DFT results

According to r²SCAN+rVV10, cubic Sr4P3 in I-43d has a unscreened plasma energy of free electrons of 1.65 eV, a lowest plasmon of 1.38 eV, a width of clear window above plasmon of 0.00 eV, a sunlight absorbed by an opaque piece of 72 %, a daylight through a 10 nm film of 89 % and a mean interband ε2 from 800 to 2500 nm of 6.6.

At the r2SCAN meta-GGA level, monoclinic Sc5HfN4 in C2/m shows a unscreened plasma energy of free electrons of 2.71 eV, a least unscreened plasma energy over polarisations of 1.90 eV, a lowest plasmon of 13.98 eV, a plasmonic quality −ε1/ε2 at 633 nm of 0.15, a sunlight absorbed by an opaque piece of 50 % and a daylight through a 10 nm film of 45 %.

According to r2SCAN meta-GGA, orthorhombic ZrRuRhPt in Pmmm has a unscreened plasma energy of free electrons of 5.92 eV, a least unscreened plasma energy over polarisations of 5.64 eV, a lowest plasmon of 12.79 eV, a plasmonic quality −ε1/ε2 at 633 nm of 0.11, a sunlight absorbed by an opaque piece of 38 % and a daylight through a 10 nm film of 21 %.

According to r2SCAN meta-GGA, orthorhombic Fe2IrB in Cmcm has a unscreened plasma energy of free electrons of 4.37 eV, a least unscreened plasma energy over polarisations of 4.24 eV, a plasmonic quality −ε1/ε2 at 633 nm of 0.01, a sunlight absorbed by an opaque piece of 38 %, a daylight through a 10 nm film of 18 % and a width of hyperbolic range of 0.00 eV.

According to r²SCAN+rVV10, orthorhombic Ba2PtSb3 in Fmmm has a unscreened plasma energy of free electrons of 2.66 eV, a least unscreened plasma energy over polarisations of 1.20 eV, a lowest plasmon of 10.93 eV, a sunlight absorbed by an opaque piece of 56 %, a daylight through a 10 nm film of 29 % and a width of hyperbolic range of 0.00 eV.

At the r2SCAN meta-GGA level, Zr3Ir in I-42m shows a unscreened plasma energy of free electrons of 2.01 eV, a least unscreened plasma energy over polarisations of 1.91 eV, a plasmonic quality −ε1/ε2 at 633 nm of 0.19, a sunlight absorbed by an opaque piece of 38 %, a daylight through a 10 nm film of 21 % and a mean interband ε2 from 800 to 2500 nm of 57.

At the r2SCAN meta-GGA level, Ti3Ta2Mn3 in Immm shows a unscreened plasma energy of free electrons of 4.65 eV, a least unscreened plasma energy over polarisations of 3.31 eV, a lowest plasmon of 18.78 eV, a plasmonic quality −ε1/ε2 at 633 nm of 0.00, a sunlight absorbed by an opaque piece of 40 % and a daylight through a 10 nm film of 25 %.

At the r2SCAN meta-GGA level, ThAu2Ge2 in I4/mmm shows a unscreened plasma energy of free electrons of 4.04 eV, a least unscreened plasma energy over polarisations of 3.53 eV, a lowest plasmon of 13.44 eV, a sunlight absorbed by an opaque piece of 42 %, a daylight through a 10 nm film of 19 % and a width of hyperbolic range of 0.00 eV.

According to r2SCAN meta-GGA, tetragonal HfCrIr2 in P4/mmm has a unscreened plasma energy of free electrons of 4.59 eV, a least unscreened plasma energy over polarisations of 4.04 eV, a lowest plasmon of 13.96 eV, a sunlight absorbed by an opaque piece of 44 %, a daylight through a 10 nm film of 22 % and a width of hyperbolic range of 0.00 eV.

At the r2SCAN meta-GGA level, orthorhombic La2PdSn3 in Pmm2 shows a unscreened plasma energy of free electrons of 2.46 eV, a least unscreened plasma energy over polarisations of 2.16 eV, a lowest plasmon of 12.37 eV, a sunlight absorbed by an opaque piece of 47 %, a daylight through a 10 nm film of 27 % and a width of hyperbolic range of 0.00 eV.

At the r2SCAN meta-GGA level, tetragonal SrRu4P3 in P4/mmm shows a unscreened plasma energy of free electrons of 4.21 eV, a least unscreened plasma energy over polarisations of 2.67 eV, a lowest plasmon of 18.92 eV, a plasmonic quality −ε1/ε2 at 633 nm of 0.10, a sunlight absorbed by an opaque piece of 46 % and a daylight through a 10 nm film of 36 %.

According to r2SCAN meta-GGA, tetragonal Ta2Ni2Ru in P4/mbm has a unscreened plasma energy of free electrons of 3.71 eV, a least unscreened plasma energy over polarisations of 3.02 eV, a lowest plasmon of 20.79 eV, a sunlight absorbed by an opaque piece of 44 %, a daylight through a 10 nm film of 17 % and a width of hyperbolic range of 0.00 eV.